First-principles data

formula; space group; method; net magnetization [μB per atom]
Li2 S4 Si1 Zn1; I-4; DFT-r2SCAN; 0.00